crystal & system & method & remark & result \\
\hline
a-Al2O3/a-In3GaZn2O8 stack & O atom (bonded to 1 Ga at 1.88 Å, 2 Zn at 1.95 to 2.05 Å and 1 In at 2.31 Å; 5.3 Å from the defect's centre; 6.9 Å into the amorphous In3GaZn2O8 from the other interface) at an O vacancy with added 2 F (charge 0; 6.6 Å into the amorphous In3GaZn2O8 from the interface) in a stack & r2SCAN ΔSCF on HSE06 geometries & atoms' shifts narrowly missed their lab check; one small model of the interface; includes a wider rearrangement of the stack & core-level O 1s binding-energy shift (relative to the mean line inside the amorphous In3GaZn2O8 without the defect) 1.15 eV \\
amorphous Al2O3 on β-Ga2O3(-201) & O atom (bonded to 1 H at 1.03 Å and 3 Ga at 1.92 to 2.17 Å; bonded to the added H; 5.6 Å into the β-Ga2O3 from the interface) at an O vacancy with added 2 H (charge +4; 2.5 Å into the β-Ga2O3 from the interface) in a stack & r2SCAN ΔSCF on HSE06 geometries & atoms' shifts narrowly missed their lab check; one small model of the interface; the glass has partly ordered; includes a wider rearrangement of the stack; atoms move off their sites; the passivant doesn't stay bonded at the defect & core-level O 1s binding-energy shift (relative to the same atom without the defect) 2.58 eV \\
amorphous gallium zinc oxide with an atomic Ga:Zn ratio of 5:1 & O atom (neighbours Ga at 1.91 Å (which has 5 O), Zn at 1.92 Å (5 O), Ga at 2.07 Å (5 O), Zn at 2.13 Å (5 O); 3.68 Å from the defect) at an O vacancy (charge 0; the missing O was bonded to 3 Ga; nearest metals Ga at 1.6 Å, Ga at 1.7 Å, Ga at 2.1 Å, Zn at 2.8 Å and Ga at 3.0 Å) & HSE06 ΔSCF on r2SCAN geometries & not checked against measurements; a learned potential made the glass & core-level O 1s binding-energy shift (relative to its element's mean in the defect-free film) -1.21 eV \\
a-Al2O3/a-SiO2 stack & O atom (bonded to 1 Si at 1.60 Å and 1 Al at 1.74 Å with an angle of 134°; 2.5 Å from the defect's centre; 1.2 Å into the amorphous SiO2 from the interface) at an O vacancy with added H (charge +1; 1.1 Å into the amorphous Al2O3 from the interface) in a stack & PBEsol ΔSCF on HSE06 geometries & atoms' shifts narrowly missed their lab check; one small model of the interface & core-level O 1s binding-energy shift (relative to the same atom without the defect) 0.69 eV; initial-state part of the O 1s shift (relative to the same atom without the defect) 0.74 eV; final-state (screening) part of the O 1s shift (relative to the same atom without the defect) -0.05 eV \\